First-principles data

According to DFT-HSE06, trigonal Ba7MgRu16O48 in P31m has a calculated bandgap energy of 1.88 eV.